Relaxed structures from a DFT study of TaCl5 adsorbed on bare Ni(111)

They can include metastable forms and reference structures, such as a clean host or a free molecule. Learned potentials proposed many of the starting structures, and made any amorphous part.

A slab (Cl5Ni64Ta, net moment 48.4 μB), relaxed in r2SCAN+rVV10 with the first 32 atoms held:
70
Lattice="9.8011 0 0 -4.9006 8.488 0 0 0 27" pbc="T T F"
Ni 0 1.415 5
Ni 2.45 1.415 5
Ni 4.901 1.415 5
Ni 7.351 1.415 5
Ni -1.225 3.537 5
Ni 1.225 3.537 5
Ni 3.675 3.537 5
Ni 6.126 3.537 5
Ni -2.45 5.659 5
Ni 0 5.659 5
Ni 2.45 5.659 5
Ni 4.901 5.659 5
Ni -3.675 7.781 5
Ni -1.225 7.781 5
Ni 1.225 7.781 5
Ni 3.675 7.781 5
Ni 1.225 0.707 7.001
Ni 3.675 0.707 7.001
Ni 6.126 0.707 7.001
Ni 8.576 0.707 7.001
Ni 0 2.829 7.001
Ni 2.45 2.829 7.001
Ni 4.901 2.829 7.001
Ni 7.351 2.829 7.001
Ni -1.225 4.951 7.001
Ni 1.225 4.951 7.001
Ni 3.675 4.951 7.001
Ni 6.126 4.951 7.001
Ni -2.45 7.073 7.001
Ni 0 7.073 7.001
Ni 2.45 7.073 7.001
Ni 4.901 7.073 7.001
Ni 2.468 0.005 9.001
Ni -1.21 2.127 9.012
Ni 1.24 2.114 8.971
Ni 3.689 2.129 9.026
Ni 6.135 2.119 8.977
Ni -2.436 4.24 8.98
Ni 0.026 4.234 8.997
Ni 2.457 4.228 8.977
Ni 4.906 4.241 8.982
Ni 6.134 6.341 9.035
Ni -1.216 6.357 8.977
Ni 1.208 6.357 9.002
Ni 3.698 6.363 8.957
Ni -4.894 8.484 8.992
Ni 0.021 8.475 9.014
Ni 2.45 8.471 8.997
Ni 6.159 3.503 10.942
Ni 2.471 5.668 10.886
Ni 3.712 7.785 10.95
Ni 0.004 1.386 10.965
Ni 2.482 1.388 11.005
Ni 4.936 1.401 10.978
Ni 7.371 1.412 10.971
Ni -1.229 3.512 10.995
Ni 1.259 3.508 11.007
Ni 3.739 3.53 11.022
Ni 0.028 5.645 11.032
Ni -2.452 5.667 10.972
Ni 4.915 5.657 11.045
Ni -3.654 7.772 10.983
Ni -1.215 7.784 10.96
Ni 1.257 7.777 11.1
Ta 1.657 5.017 13.043
Cl 1.483 2.492 13.063
Cl 4.14 4.735 13.137
Cl -0.835 4.966 13.112
Cl 1.57 7.436 13.358
Cl 1.732 4.885 15.392

A slab (Cl5Ni64Ta, net moment 38.6 μB), relaxed in rev-vdW-DF2 with the first 32 atoms held:
70
Lattice="9.8913 0 0 -4.9457 8.5661 0 0 0 27.2484" pbc="T T F"
Ni 0 1.428 5.046
Ni 2.472 1.428 5.046
Ni 4.946 1.428 5.046
Ni 7.419 1.428 5.046
Ni -1.236 3.57 5.046
Ni 1.236 3.57 5.046
Ni 3.709 3.57 5.046
Ni 6.182 3.57 5.046
Ni -2.473 5.711 5.046
Ni 0 5.711 5.046
Ni 2.473 5.711 5.046
Ni 4.946 5.711 5.046
Ni -3.709 7.853 5.046
Ni -1.236 7.853 5.046
Ni 1.236 7.853 5.046
Ni 3.709 7.853 5.046
Ni 1.236 0.714 7.065
Ni 3.709 0.714 7.065
Ni 6.182 0.714 7.065
Ni 8.655 0.714 7.065
Ni 0 2.855 7.065
Ni 2.472 2.855 7.065
Ni 4.946 2.855 7.065
Ni 7.419 2.855 7.065
Ni -1.236 4.997 7.065
Ni 1.236 4.997 7.065
Ni 3.709 4.997 7.065
Ni 6.182 4.997 7.065
Ni -2.473 7.138 7.065
Ni 0 7.138 7.065
Ni 2.473 7.138 7.065
Ni 4.946 7.138 7.065
Ni 2.465 0.005 9.048
Ni 4.978 0 9.074
Ni -1.228 2.136 9.07
Ni 1.257 2.131 9.095
Ni 3.718 2.125 9.075
Ni 6.176 2.129 9.096
Ni -2.465 4.294 9.096
Ni 0.011 4.285 9.081
Ni 2.476 4.282 9.06
Ni 4.956 4.277 9.057
Ni -3.691 6.425 9.076
Ni -1.221 6.396 9.074
Ni 1.224 6.431 9.13
Ni 3.712 6.422 9.06
Ni -4.926 8.553 9.095
Ni 2.476 8.556 9.081
Ni 3.721 3.591 11.038
Ni 4.932 5.689 11.038
Ni -1.229 7.848 10.958
Ni 0.005 1.425 11.068
Ni 2.477 1.434 11.127
Ni 7.444 1.438 11.059
Ni 4.955 1.451 11.14
Ni -1.233 3.542 11.059
Ni 1.255 3.556 11.052
Ni 6.19 3.565 11.06
Ni -2.488 5.691 11.14
Ni 2.509 5.69 11.052
Ni -3.712 7.845 11.127
Ni 3.73 7.843 11.052
Ni 0.012 5.68 11.224
Ni 1.269 7.857 11.224
Cl 3.709 1.331 13.159
Cl -3.008 6.83 13.159
Ta -0.542 7.451 13.203
Cl 0.021 5.134 13.458
Cl 1.745 8.124 13.458
Cl -0.894 7.652 15.53

A slab (Cl5Ni64Ta, net moment 39 μB), relaxed in vdW-DF2 with the first 32 atoms held:
70
Lattice="10.2343 0 0 -5.1172 8.8632 0 0 0 28.1934" pbc="T T F"
Ni 0 1.478 5.221
Ni 2.558 1.478 5.221
Ni 5.118 1.478 5.221
Ni 7.676 1.478 5.221
Ni -1.279 3.693 5.221
Ni 1.279 3.693 5.221
Ni 3.837 3.693 5.221
Ni 6.397 3.693 5.221
Ni -2.558 5.909 5.221
Ni 0 5.909 5.221
Ni 2.558 5.909 5.221
Ni 5.118 5.909 5.221
Ni -3.837 8.125 5.221
Ni -1.279 8.125 5.221
Ni 1.279 8.125 5.221
Ni 3.837 8.125 5.221
Ni 1.279 0.738 7.31
Ni 3.837 0.738 7.31
Ni 6.397 0.738 7.31
Ni 8.955 0.738 7.31
Ni 0 2.954 7.31
Ni 2.558 2.954 7.31
Ni 5.118 2.954 7.31
Ni 7.676 2.954 7.31
Ni -1.279 5.17 7.31
Ni 1.279 5.17 7.31
Ni 3.837 5.17 7.31
Ni 6.397 5.17 7.31
Ni -2.558 7.386 7.31
Ni 0 7.386 7.31
Ni 2.558 7.386 7.31
Ni 5.118 7.386 7.31
Ni 2.55 0.005 9.446
Ni -1.265 2.208 9.37
Ni 1.3 2.206 9.414
Ni 3.831 2.204 9.391
Ni 6.398 2.209 9.365
Ni -2.552 4.434 9.365
Ni 0.006 4.449 9.399
Ni 2.553 4.438 9.375
Ni 5.12 4.431 9.37
Ni 3.83 6.649 9.375
Ni -3.831 6.66 9.391
Ni -1.273 6.653 9.387
Ni 2.548 8.849 9.398
Ni -5.098 8.851 9.414
Ni -0.002 8.855 9.387
Ni 1.253 6.663 9.469
Ni -0.008 1.483 11.443
Ni 5.14 1.512 11.401
Ni 7.704 1.501 11.422
Ni -1.286 3.659 11.423
Ni 1.282 3.7 11.429
Ni 3.846 3.724 11.424
Ni 6.395 3.694 11.425
Ni -2.578 5.871 11.4
Ni 5.095 5.887 11.424
Ni 3.835 8.119 11.429
Ni 2.569 5.904 11.454
Ni -1.267 8.117 11.507
Ni 2.571 1.515 11.588
Ni -0.018 5.874 11.586
Ni -3.862 8.097 11.59
Ni 1.303 8.159 11.582
Cl -0.655 5.805 13.939
Ta -1.374 8.2 13.912
Cl 1.053 8.781 13.941
Cl 3.066 1.701 13.996
Cl -3.761 7.593 13.991
Cl -1.291 8.139 16.304
